Computed values

1. Mo(110) with a (2×1) half-layer of O in threefold hollows, band of the symmetric Mo-O stretch of OH bonded to three Mo (one mode per cell) at the reacting site after the step H2O → OH* + H* (H2O dissociates at a bond to H), 1.1 nm² per periodic cell: r2SCAN+rVV10 (remark: such values missed their lab check in r2SCAN+rVV10; the product may have lower forms) vibrational frequency in the harmonic approximation 497 cm⁻¹, harmonic wavenumber with deuterium substituted for hydrogen 494 cm⁻¹
2. hydrogen-passivated germanium (110) surface outside the reaction site, reaction Br* + H* → HBr(g) (recombinative desorption) at two top atoms that face each other across a trough (Ge-Br and Ge-H), in-plane supercell area 1.36 nm²: HSE06-D3(BJ)//r2SCAN+rVV10 (remark: not checked against measurements) reaction energy to the separated products 2.68 eV, ΔEr to the adsorbed product state, prior to desorption 2.33 eV, ΔE_des of the gaseous product 0.35 eV
3. Cl interstitial in amorphous In-Zn-O (In:Zn = 2:1), charge -1, as a chloride ion, with Cl bonded to Zn at 2.40 Å, In at 2.62 Å, In at 2.68 Å: r2SCAN (remark: a learned potential made the glass) highest local vibrational mode frequency of the defect (harmonic, frozen host) 232 cm⁻¹, q_Bader of that Cl -0.66 e
4. V(001)/P4mm-PbZr0.5Ti0.5O3(001)/V(001) junction in short circuit, 16 cation planes thick, ending in (Zr,Ti)O2 below and PbO above, ordered alloy, bcc V strained to fit the film, single domain: LDA on r2SCAN+rVV10 geometries (remark: not checked against measurements; the electrode is strained by up to 5.3%; a band edge is near the Fermi level in r2SCAN+rVV10, so carriers may spill into the film; an interface reacted; carriers spilled into the film in r2SCAN+rVV10, so barriers and fields reflect a pinned band edge, not the interface; such voltages were far off in lab checks, mostly with the wrong sign) internal bias voltage at zero displacement field (top minus bottom electron barrier height) 0.91 V